Calculated properties

HfTe4 (P21/m) by r2SCAN+rVV10 → G 18 GPa, Young's modulus 42 GPa
tetragonal Ta2Cr (I4/mmm) by LDA → G 52 GPa, Young's modulus 144 GPa
cubic MnCu4Sn (F-43m) by r²SCAN → G 63 GPa, Young's modulus 163 GPa
L12 FePt3 (Pm-3m) by r²SCAN → G 96 GPa, Young's modulus 254 GPa